## Si$_{0.5}$Ge$_{0.5}$(100)-2×1 with 1 ML of H (one on every dimer atom), C atom (in C4H13N2Si; bonded to 3 H and N; one of 4 alike) of the adsorbed product of the step Si-H* + SiH(NMe2)3 → Si-SiH(NMe2)2* + HNMe2, adsorbed at an areal density of 0.82/nm²
r2SCAN ΔSCF on r2SCAN+rVV10 geometries results
remark: not checked against measurements; one random arrangement of the alloy; the product may have lower forms
ΔE$_B$(C 1s) relative to gas-phase 3DMAS (C bound to 3 H and N): -0.72 eV
initial-state contribution to ΔE$_B$(C 1s), referenced to the C site with one N and 3 H neighbors in HSi[N(CH3)2]3(g): 0.52 eV
core-hole screening contribution to the carbon 1s shift relative to C bonded to 3 H and N in gaseous SiH(NMe2)3: -1.24 eV

## bare Pd(111), C atom (bonded to 3 H and C) of intact adsorbed EtSH, coverage 0.95 per nm²
RPBE ΔSCF on r2SCAN+rVV10 geometries results
remark: not checked against measurements
core-level C 1s binding-energy shift (relative to C bonded to 3 H and C in gaseous EtSH, after adding the adsorbate-free surface's work function): -1.06 eV

## bare m-HfO$_2$(001) surface, C atom (bonded to 3 H and In; one of 2 alike) of intact adsorbed InMe3, adsorbed at an areal density of 0.95/nm²
r2SCAN ΔSCF on r2SCAN+rVV10 geometries results
remark: not checked against measurements; the surface is metastable, as it has a lower form
C 1s XPS chemical shift vs. gas-phase In(CH3)3 (C bonded to 3 H and In): -0.03 eV
ΔE$_{IS}$(C 1s) relative to C bonded to 3 H and In in gaseous InMe3: 0.95 eV
final-state component of the C 1s XPS shift relative to C with 3 H and In neighbors in gaseous trimethylindium: -0.98 eV

## OH-terminated α-cristobalite SiO$_2$(101) bearing 4.9 single Si–OH groups per square nanometer, C atom (in C13H17HfO; bonded to 3 H and C; one of 2 alike) of the adsorbed product of the step O-H* + Hf(MeCp)2Me(OMe) → O-Hf(MeCp)2(OMe)* + CH4, adsorbed at an areal density of 0.61/nm²
PBEsol ΔSCF on r2SCAN+rVV10 geometries results
remark: not checked against measurements; the product may have lower forms
core-level C 1s binding-energy shift (relative to C bonded to 3 H and C in gaseous Hf(MeCp)2Me(OMe)): -0.29 eV